Task: estimate the r2SCAN+rVV10 result for ordered LaTe0.2S0.8 (Immm, #71).
Answer: mean energy of the filled tellurium 5p states measured from the Fermi level -4.06 eV, 3p orbital population per S atom (occupied states) 4.5 and mean energy of the filled sulfur 3p states measured from the Fermi level -4.60 eV